Computed values

When Li2AlCoO4 in P2/m, #10 is calculated with r2SCAN meta-GGA, the lowest optical phonon at the zone centre (negative if imaginary) is 246.9 cm⁻¹.
When SrCa2Ga in P4/mmm is calculated with HSE12s, the lowest optical phonon at the zone centre (negative if imaginary) is 58.17 cm⁻¹.
We ran r2SCAN meta-GGA on LaAgSi in I4_1md, #109 (+1.2% (001) biaxial strain) and found that its lowest optical phonon at the zone centre (negative if imaginary) is 68.15 cm⁻¹.
When Cs4Pt2S2TeSe in Cm, #8 (at p = 8 GPa) is calculated with r2SCAN meta-GGA, the lowest optical phonon at the zone centre (negative if imaginary) is 33.47 cm⁻¹, the mean electronic relative permittivity is 6.392 and the long-wavelength refractive index (mean over directions) is 2.528.
We ran DFT (PBEsol) on NiZrO3 in R-3 (+1.5% biaxial strain in the (10-10) plane) and found that its lowest optical phonon at the zone centre (negative if imaginary) is 160.1 cm⁻¹.
When W2Cu in Fmmm, #69 is calculated with EAM (force field) (remark: doubtful: it relaxed to a cell whose proportions differ from the given one's by over 8%), the lowest optical phonon at the zone centre (negative if imaginary) is 84.98 cm⁻¹.
When SrIrGe2 in R-3m, #166 is calculated with DFT (PBEsol), the lowest optical phonon at the zone centre (negative if imaginary) is 66.66 cm⁻¹.
We ran DFT-LDA on cubic BN (under +0.75% shear between [110] and [001]) and found that its lowest optical phonon at the zone centre (negative if imaginary) is 1067 cm⁻¹.
We ran DFT (PBEsol) on HfVAl2 in P4/mmm, #123 and found that its lowest optical phonon at the zone centre (negative if imaginary) is 105.3 cm⁻¹, its resistivity from phonons at 300 K (in the basal plane) is 27.06 μΩ cm, its resistivity from phonons at 300 K (along c) is 27.71 μΩ cm, its electron-phonon coupling constant λ is 0.558 and its electrons' mean free path at 300 K is 4.722 nm.
We ran MACE-MPA-0 (machine-learned potential) on Sc2Se in P4/nmm, #129 (keeping the Sc2S lattice) and found that its lowest optical phonon at the zone centre (negative if imaginary) is 75.24 cm⁻¹.
When Co4Ti3Fe in Im-3m, #229 is calculated with r2SCAN meta-GGA, the lowest optical phonon at the zone centre (negative if imaginary) is 161.9 cm⁻¹.
When CuNbO3 in C2/m is calculated with DFT (PBEsol), the lowest optical phonon at the zone centre (negative if imaginary) is 35.93 cm⁻¹.
We ran DFT-LDA on Ba2CdH6 in Fm-3m, #225 and found that its lowest optical phonon at the zone centre (negative if imaginary) is 104.9 cm⁻¹, its mean electronic relative permittivity is 6.528, its long-wavelength refractive index (mean over directions) is 2.555 and its birefringence (extraordinary less ordinary index) is 0.000.
When Ca2WS5 in C2, #5 is calculated with DFT (PBEsol), the lowest optical phonon at the zone centre (negative if imaginary) is 58.15 cm⁻¹.
When SrPbLaTaO6 in Cm, #8 (keeping the BaSrLaTaO6 lattice) is calculated with DFT (PBEsol), the lowest optical phonon at the zone centre (negative if imaginary) is -36.69 cm⁻¹.
When NbMoS3Se in P3m1, #156 is calculated with rVV10, the lowest optical phonon at the zone centre (negative if imaginary) is 23.68 cm⁻¹.
We ran SevenNet-l3i5+D3(BJ) (machine-learned potential) on ordered Ba0.25Ca0.75Se in Cmmm, #65 and found that its lowest optical phonon at the zone centre (negative if imaginary) is 62.63 cm⁻¹.
When ordered Mg0.75Zn0.25S in R-3m, #166 is calculated with r2SCAN meta-GGA, the lowest optical phonon at the zone centre (negative if imaginary) is 78.88 cm⁻¹.
When wurtzite CdSe in P6_3mc, #186 (-0.8% (11-20) biaxial strain) is calculated with r2SCAN meta-GGA, the lowest optical phonon at the zone centre (negative if imaginary) is 33.02 cm⁻¹, the mean lattice thermal conductivity at 300 K is 7.665 W/(m K), the lattice thermal conductivity across the c axis at 300 K is 7.551 W/(m K), the lattice thermal conductivity along the c axis at 300 K is 7.894 W/(m K) and the mean lattice thermal conductivity at 300 K with a single isotope of each element is 7.879 W/(m K). In experiments on unstrained CdSe (P63mc), the thermal conductivity is 9 W/(m K) (300 K, approximate). In experiments on unstrained CdSe (hexagonal, P63mc), the thermal conductivity is 6.9 W/(m K) (single crystal, along c). In experiments on unstrained CdSe (hexagonal, point group 6mm, P63mc), the thermal conductivity is 6.2 W/(m K) (single crystal, in the basal plane, 293 K).
When ordered Ge0.375Si0.625 in R3m, #160 (uniaxial strain ∥ [0001]: -0.8%) is calculated with HSE12s, the lowest optical phonon at the zone centre (negative if imaginary) is 65.81 cm⁻¹.
We ran DFT (PBEsol) on Ti5Mo3 in Pmm2, #25 and found that its lowest optical phonon at the zone centre (negative if imaginary) is 97.27 cm⁻¹.
When Mg6CuGa2 in P-62m, #189 is calculated with DFT (PBEsol), the lowest optical phonon at the zone centre (negative if imaginary) is 69.97 cm⁻¹.
When BiSeO in I4/mmm is calculated with DFT-LDA, the lowest optical phonon at the zone centre (negative if imaginary) is 56.75 cm⁻¹.
We ran r2SCAN meta-GGA on ScAlWO6 in P-31c and found that its lowest optical phonon at the zone centre (negative if imaginary) is 37.91 cm⁻¹.